Simulation summary

- In$_4$AsN$_3$ in P$\bar{4}$3m, No. 215: LDA lowest zone-center optical phonon frequency (negative if imaginary) 83.44 cm^-1
- half-Heusler HfPtGe in F$\bar{4}$3m, No. 216: r2SCAN lowest zone-center optical phonon frequency (negative if imaginary) 172.3 cm^-1
- HfRuTiN$_3$ in P3m1, No. 156: MACE-MPA-0 (machine-learned potential) lowest zone-center optical phonon frequency (negative if imaginary) 74.37 cm^-1
- KCo2Al9 in P6/mmm: LDA lowest zone-center optical phonon frequency (negative if imaginary) 82.00 cm^-1
- CdZn$_2$O$_3$ in I$\bar{4}$m2, No. 119, (001) plane strained biaxially by +1.5%, remaining dimensions unchanged: PET-MAD-S 1.6+D3(BJ) (machine-learned potential) lowest zone-center optical phonon frequency (negative if imaginary) 83.48 cm^-1
- LiAg3Cl4 in P-43m: PBE lowest zone-center optical phonon frequency (negative if imaginary) 27.54 cm^-1, average high-frequency dielectric constant 3.335, mean long-wavelength refractive index 1.826, birefringence Δn (n$_e$ − n$_o$) 0.000
- SnGe$_2$Si$_3$N$_8$ in Pm, No. 6: PBEsol lowest zone-center optical phonon frequency (negative if imaginary) 83.76 cm^-1, average high-frequency dielectric constant 4.986, mean long-wavelength refractive index 2.233
- Hg$_3$GaN in Pm$\bar{3}$m, No. 221: SevenNet-0 (machine-learned potential) lowest zone-center optical phonon frequency (negative if imaginary) -155.1 cm^-1
- ZrVTi2Si4 in Cmmm: PET-OMat-S (machine-learned potential) lowest zone-center optical phonon frequency (negative if imaginary) 103.0 cm^-1
- copper thiophosphate (Cu$_3$PS$_4$) in Pmn2$_1$, No. 31, applied [100]–[001] shear of +6.75%: PBEsol lowest zone-center optical phonon frequency (negative if imaginary) 65.28 cm^-1
- Ta$_2$NbVC$_3$ in R3m, No. 160: MACE-MPA-0 (machine-learned potential) lowest zone-center optical phonon frequency (negative if imaginary) 77.13 cm^-1
- niobium disulphide (NbS$_2$), 2D sheet: PBEsol lowest zone-center optical phonon frequency (negative if imaginary) 213.9 cm^-1
- 1T-HfSe2 in P-3m1, -0.5% uniaxial strain along [11-20]: PET-OMat-S+D3(BJ) (machine-learned potential) lowest zone-center optical phonon frequency (negative if imaginary) 87.25 cm^-1
- Ba$_2$LaNbO$_6$ in C2/m, No. 12, (001) biaxial strain, ε = -1.2%: r2SCAN lowest zone-center optical phonon frequency (negative if imaginary) 76.25 cm^-1
- Ti$_2$TaNbRu$_4$ in P4/mmm, No. 123: PBEsol lowest zone-center optical phonon frequency (negative if imaginary) 112.6 cm^-1
- BaCdMoWO$_8$ in I$\bar{4}$, No. 82: PET-OMAD-S (machine-learned potential) lowest zone-center optical phonon frequency (negative if imaginary) 47.39 cm^-1
- CaSrSn$_2$O$_6$ in Amm2, No. 38: MACE-MPA-0 (machine-learned potential) lowest zone-center optical phonon frequency (negative if imaginary) -90.28 cm^-1
- SnSi$_4$C$_5$ in I$\bar{4}$m2, No. 119: r2SCAN lowest zone-center optical phonon frequency (negative if imaginary) 145.2 cm^-1, average high-frequency dielectric constant 7.048, mean long-wavelength refractive index 2.655
- Au$_4$C$_3$ in R$\bar{3}$m, No. 166: PET-OMat-S (machine-learned potential) (remark: doubtful: it relaxed to a cell whose proportions differ from the given one's by over 8%) lowest zone-center optical phonon frequency (negative if imaginary) -63.63 cm^-1
- 2H-gallium antimonide, (10$\bar{1}$0) biaxial strain, ε = -1%: PBEsol lowest zone-center optical phonon frequency (negative if imaginary) 28.25 cm^-1
- Pb$_3$ZnSSe$_3$ in R3m, No. 160: PBE lowest zone-center optical phonon frequency (negative if imaginary) 11.81 cm^-1, average high-frequency dielectric constant 8.847, mean long-wavelength refractive index 2.974
- MgLu2Al in Fm-3m: MACE-MPA-0 (machine-learned potential) lowest zone-center optical phonon frequency (negative if imaginary) 75.91 cm^-1
- InAlAsSb in P$\bar{4}$m2, No. 115: r2SCAN lowest zone-center optical phonon frequency (negative if imaginary) 46.76 cm^-1
- HfZr3Se8 in P-3m1: optB88-vdW lowest zone-center optical phonon frequency (negative if imaginary) 56.62 cm^-1